The reaction H* + H* → H2(g) (recombinative desorption) at two neighbouring rebonded atoms at a step's foot (Ge-H and Ge-H) on stepped Si(001)-(2×1) (rebonded SB steps, otherwise clean) (4.73 nm² surface cell) was studied in r2SCAN+rVV10 (remark: a structure isn't fully relaxed; the steps were kept buckled, though a level form with spins is lower in some methods), where its H-H distance at the transition state (a bond that the reaction forms) equals 0.95 Å, its Ge-H distance at the transition state (a bond that the reaction breaks, shorter of two) equals 1.91 Å, its Ge-H distance at the transition state (a bond that the reaction breaks, longer of two) equals 1.91 Å and its lower bound on the transition state's imaginary frequency equals 311 cm-1. The reaction Si-H* + AcOH → Si-OAc* + H2 (AcOH = acetic acid) on 2×1-reconstructed Si(100) with both atoms of each dimer terminated by one H apiece (1.18 nm² supercell) was studied in r2SCAN+rVV10, where its H-H distance at the transition state (a bond that the reaction forms) equals 1.04 Å, its O-Si distance at the transition state (a bond that the reaction forms) equals 1.85 Å, its Si-H distance at the transition state (a bond that the reaction breaks) equals 1.71 Å, its O-H distance at the transition state (a bond that the reaction breaks) equals 1.18 Å, its lower bound on the transition state's imaginary frequency equals 763 cm-1 and its zero-point correction to the transition-state energy (relative to the separated reactants) equals -0.10 eV.